DFT results

formula; symmetry; case; method; remark; result
h-BN; P6₃/mmc, #194; Al–Be complex (Al(B)–Be(B)), at the measured lattice, charge 0, spin 1/2, about C1 symmetry, nucleus: N with 2 B at 1.42 Å and 1 Al at 1.77 Å, 2.7 Å from the atom with the most spin; PBEsol on HSE06 geometries; -; "isotropic ¹⁴N hfcc 5.91 MHz; dipolar hyperfine coupling T of ¹⁴N (A∥ = A_iso + 2T) 4.30 MHz; e²Qq/h (¹⁴N) -1.50 MHz; site spin magnetisation (Voronoi-cell integration) 0.078 electrons"
wurtzite AlN; P63mc; Pt on Al's site, charge 0, spin 3/2, about C3v symmetry, nucleus: N with 3 Al at 1.87 to 1.88 Å and 1 Pt at 2.09 Å, 2.09 Å from the atom with the most spin, mean of 3 alike; r2SCAN on HSE06 geometries; in a test radical the isotropic part was over 25% off the all-electron value; "isotropic ¹⁴N hfcc 10.1 MHz; dipolar hyperfine coupling T of ¹⁴N (A∥ = A_iso + 2T) 3.17 MHz"